DFT results

Pd₄Au₃Al in I4/mmm | HSE06 hybrid DFT | mean density of states in a window of roughly ±0.4 eV centred on EF: 0.183 states/eV per atom
CaCu₂O₃ in Pmmn | GGA-PBEsol | mean density of states in a window of roughly ±0.4 eV centred on EF: 0.282 states/eV per atom
CaRuFeP2 in I-4m2, As substituting for P, 1 in 10 | v2-sregTM | mean density of states in a window of roughly ±0.4 eV centred on EF: 0.419 states/eV per atom
AuGa₂Se₄ in P4̄2m, Ge on the Ga site, substitution level 1/8 | GGA-PBEsol | mean density of states in a window of roughly ±0.4 eV centred on EF: 0.413 states/eV per atom
Ni₂AuCuSn₄ in P3̄m1, Bi on the Sn site (next to 3 Cu and 3 Ni), substitution level 1/16 | r2SCAN+SOC | mean density of states in a window of roughly ±0.4 eV centred on EF: 0.424 states/eV per atom
ScRu₄Sn₃ in I4/mmm | GGA-PBEsol (remark: doubtful) | mean density of states in a window of roughly ±0.4 eV centred on EF: 0.317 states/eV per atom
hexagonal NbB₂, Au on the Nb site, substitution level 1/8 | WC | mean density of states in a window of roughly ±0.4 eV centred on EF: 0.326 states/eV per atom
Ni₂Rh₂Pd in Immm | r2SCAN+rVV10 | mean density of states in a window of roughly ±0.4 eV centred on EF: 1.253 states/eV per atom | spin polarisation in the vicinity of the Fermi level: -27.85 % | max. atomic spin moment ms: 0.967 μB
BaMg₆Zn₄ in P6̄m2, neutral Mg on the Zn site (8-fold site), calculated in a cell of 33 atoms | HSE06 hybrid DFT | mean density of states in a window of roughly ±0.4 eV centred on EF: 0.348 states/eV per atom
Pd₆AgAlGa in Fmm2 | vdW-DF-cx | mean density of states in a window of roughly ±0.4 eV centred on EF: 0.360 states/eV per atom
ZrRu₂Sn in Fm3̄m | GGA-PBEsol | mean density of states in a window of roughly ±0.4 eV centred on EF: 0.204 states/eV per atom
Hf₂CoCu₃Al₂ in P3m1 | DFT-LDA | mean density of states in a window of roughly ±0.4 eV centred on EF: 0.523 states/eV per atom
Ba6PdN in C2/m | SG4 | mean density of states in a window of roughly ±0.4 eV centred on EF: 1.056 states/eV per atom
Pt₂CuZn in P4/mmm, Al on the Zn site, substitution level 1/8 | GGA-PBEsol (remark: doubtful: the average over energy may be far from the value at the Fermi level itself, and can even change the other way) | mean density of states in a window of roughly ±0.4 eV centred on EF: 0.536 states/eV per atom
CaMnRuSi2 in I-4m2 | r2SCAN meta-GGA | mean density of states in a window of roughly ±0.4 eV centred on EF: 0.452 states/eV per atom | spin polarisation in the vicinity of the Fermi level: -13.19 % | max. atomic spin moment ms: 3.154 μB
γ'-MoC in P63/mmc | optB88-vdW | mean density of states in a window of roughly ±0.4 eV centred on EF: 0.425 states/eV per atom
Ca₅In₂ in C2/c | r2SCAN meta-GGA | mean density of states in a window of roughly ±0.4 eV centred on EF: 0.569 states/eV per atom
Zr₄FeGa in P4/mcc | DFT-LDA | mean density of states in a window of roughly ±0.4 eV centred on EF: 1.222 states/eV per atom
Zr₂ZnGa₃ in R3̄m | DFT-LDA | mean density of states in a window of roughly ±0.4 eV centred on EF: 0.470 states/eV per atom
IrPt₃Ge₄ in Pm, neutral Ge monovacancy (next to 1 Ir and 5 Pt), calculated in a cell of 32 atoms | r2SCAN+D3(BJ)-ATM+SOC | mean density of states in a window of roughly ±0.4 eV centred on EF: 0.270 states/eV per atom
V12Ga3Sn in Pmmm, neutral Ga vacancy (site 1 of 2), 32-atom cell | r2SCAN meta-GGA | mean density of states in a window of roughly ±0.4 eV centred on EF: 1.238 states/eV per atom
NbW3Se7Te in P3m1, Bi substituting for W (site 1 of 3), 1 in 9 | rVV10 | mean density of states in a window of roughly ±0.4 eV centred on EF: 0.367 states/eV per atom
CaV2O4 in Cmcm, Cd substituting for V, 1 in 12 | mBEEF | mean density of states in a window of roughly ±0.4 eV centred on EF: 0.335 states/eV per atom | spin polarisation in the vicinity of the Fermi level: 100 % | M_tot per cell: 21 μB | max. atomic spin moment ms: 2.012 μB
Sc₃GaCN in P3̄m1, Zn on the Ga site, substitution level 1/6 | r2SCAN+D3(BJ) | mean density of states in a window of roughly ±0.4 eV centred on EF: 0.527 states/eV per atom
Ni in Fm-3m, V substituting for Ni, 1 in 27 | DFT-LDA (remark: doubtful) | mean density of states in a window of roughly ±0.4 eV centred on EF: 1.549 states/eV per atom | M_tot per cell: 11.87 μB
Hf₃Ta₂Ga₃ in P6₃/mcm, Si on the Ga site, substitution level 1/12 | GGA-PBEsol | mean density of states in a window of roughly ±0.4 eV centred on EF: 0.515 states/eV per atom
W5Cr3N8 in P3m1, C substituting for N (site 1 of 8), 4.17% C | r2SCAN meta-GGA | mean density of states in a window of roughly ±0.4 eV centred on EF: 0.359 states/eV per atom | spin polarisation in the vicinity of the Fermi level: 14.75 % | M_tot per cell: 17.77 μB | max. atomic spin moment ms: 1.966 μB
GeSiC3 in Cm, neutral Ge-on-Si antisite, 50-atom cell | r2SCAN meta-GGA | mean density of states in a window of roughly ±0.4 eV centred on EF: 0.078 states/eV per atom
Zr6AlGaP in P-6 | GGA-PBEsol | mean density of states in a window of roughly ±0.4 eV centred on EF: 0.968 states/eV per atom | modulus of rigidity (Hill average): 61.55 GPa | polycrystalline Young's modulus (Hill): 158.3 GPa | highest zone-center phonon frequency of the computed cell: 374.3 1/cm | mixing energy relative to Zr₆Al₂P and Zr₆Ga₂P in the P6̄2m structure: 0.067 meV atom⁻¹ | ν_VRH: 0.286
Ca₃ScNBiSb in C2/c | GGA-PBEsol | mean density of states in a window of roughly ±0.4 eV centred on EF: 0.083 states/eV per atom | mixing energy relative to Ca₃ScNSb₂ and Ca₃ScNBi₂ in the Immm structure: 1.265 meV atom⁻¹
PtAg3 in Pm-3m, Zn substituting for Pt, 1 in 8 | r2SCAN+rVV10 | mean density of states in a window of roughly ±0.4 eV centred on EF: 0.247 states/eV per atom
Ta₃W₂ in I4/mmm, Mo on the W site, substitution level 1/10 | TM | mean density of states in a window of roughly ±0.4 eV centred on EF: 0.927 states/eV per atom